DFT results

CeAuN (P4/nmm) by r2SCAN -> per-atom electron population of the occupied Ce(5d) states 1.9, barycentre of the filled part of the Ce 5d band referenced to the valence band edge Ev -3.18 eV, per-atom electron population of the occupied Ce(4f) states 0.9, barycentre of the filled part of the Ce 4f band referenced to the valence band edge Ev -1.69 eV, per-atom electron population of the occupied Au(5d) states 9.7, barycentre of the filled part of the Au 5d band referenced to the valence band edge Ev -3.63 eV
Zr3AuO (Cmcm) by r2SCAN -> per-atom electron population of the occupied Zr(4d) states 3.0, band center ε_4d − EF of occupied Zr states -2.26 eV, per-atom electron population of the occupied Au(5d) states 9.4, band center ε_5d − EF of occupied Au states -5.56 eV, per-atom electron population of the occupied O(2p) states 4.8, band center ε_2p − EF of occupied O states -7.34 eV
PaNpO6 (I4/mmm) by r2SCAN -> per-atom electron population of the occupied Np(5f) states 3.5, barycentre of the filled part of the Np 5f band referenced to the valence band edge Ev -2.44 eV, per-atom electron population of the occupied O(2p) states 4.4, barycentre of the filled part of the O 2p band referenced to the valence band edge Ev -2.39 eV
ScAg2Ga (P63/mmc) by r2SCAN -> per-atom electron population of the occupied Sc(3d) states 1.8, band center ε_3d − EF of occupied Sc states -1.97 eV, per-atom electron population of the occupied Ag(4d) states 9.7, band center ε_4d − EF of occupied Ag states -5.55 eV, per-atom electron population of the occupied Ga(4s) states 1.4, band center ε_4s − EF of occupied Ga states -6.69 eV
W4Fe3 (P6/mmm) by r2SCAN -> per-atom electron population of the occupied W(5d) states 5.0, band center ε_5d − EF of occupied W states -2.98 eV, per-atom electron population of the occupied Fe(3d) states 6.7, band center ε_3d − EF of occupied Fe states -2.76 eV
La2Ni4AgAs3 (P-4m2) by r2SCAN -> per-atom electron population of the occupied La(5d) states 2.3, band center ε_5d − EF of occupied La states -2.89 eV, per-atom electron population of the occupied La(4f) states 0.2, band center ε_4f − EF of occupied La states -1.96 eV, per-atom electron population of the occupied Ni(3d) states 8.9, band center ε_3d − EF of occupied Ni states -1.75 eV
U4PdGa12 (Im-3m) by r2SCAN -> per-atom electron population of the occupied U(6d) states 3.0, band center ε_6d − EF of occupied U states -3.13 eV, per-atom electron population of the occupied U(5f) states 2.9, band center ε_5f − EF of occupied U states -0.92 eV, per-atom electron population of the occupied Pd(4d) states 9.2, band center ε_4d − EF of occupied Pd states -3.91 eV
LaPdZn3 (Cmcm) by r2SCAN -> per-atom electron population of the occupied Zn(3d) states 10, band center ε_3d − EF of occupied Zn states -7.43 eV
Ba3Lu2UO9 (P-3m1) by r2SCAN -> per-atom electron population of the occupied Ba(5p) states 5.9, barycentre of the filled part of the Ba 5p band referenced to the valence band edge Ev -11.48 eV, per-atom electron population of the occupied Lu(5d) states 1.4, barycentre of the filled part of the Lu 5d band referenced to the valence band edge Ev -2.51 eV, per-atom electron population of the occupied Lu(4f) states 14, barycentre of the filled part of the Lu 4f band referenced to the valence band edge Ev -1.38 eV
BaRuIrO6 (P312) by r2SCAN -> per-atom electron population of the occupied O(2p) states 4.9, barycentre of the filled part of the O 2p band referenced to the valence band edge Ev -3.94 eV
Tl2CeSe2Cl2 (I4/mmm) by r²SCAN+rVV10 -> per-atom electron population of the occupied Se(4p) states 4.4, barycentre of the filled part of the Se 4p band referenced to the valence band edge Ev -1.59 eV, per-atom electron population of the occupied Cl(3p) states 5.4, barycentre of the filled part of the Cl 3p band referenced to the valence band edge Ev -2.74 eV
Pt15ZnSn4 (P4/mmm) by r2SCAN -> per-atom electron population of the occupied Pt(5d) states 9.0, band center ε_5d − EF of occupied Pt states -3.36 eV, per-atom electron population of the occupied Zn(3d) states 10, band center ε_3d − EF of occupied Zn states -6.96 eV, per-atom electron population of the occupied Sn(5s) states 1.4, band center ε_5s − EF of occupied Sn states -8.05 eV
La4Fe3In16 (P4/mmm) by r2SCAN -> per-atom electron population of the occupied In(5s) states 1.1, band center ε_5s − EF of occupied In states -5.56 eV, per-atom electron population of the occupied In(5p) states 2.0, band center ε_5p − EF of occupied In states -2.86 eV
Ti2VTe4 (Cm) by r2SCAN -> per-atom electron population of the occupied Te(5p) states 4.5, barycentre of the filled part of the Te 5p band referenced to the valence band edge Ev -3.37 eV
La3Co4Ge4 (C2/m) by r2SCAN -> per-atom electron population of the occupied La(5d) states 2.2, band center ε_5d − EF of occupied La states -2.35 eV, per-atom electron population of the occupied La(4f) states 0.2, band center ε_4f − EF of occupied La states -1.53 eV, per-atom electron population of the occupied Co(3d) states 7.8, band center ε_3d − EF of occupied Co states -2.08 eV
CoBe5 (F-43m) by r2SCAN -> per-atom electron population of the occupied Co(3d) states 7.9, band center ε_3d − EF of occupied Co states -1.29 eV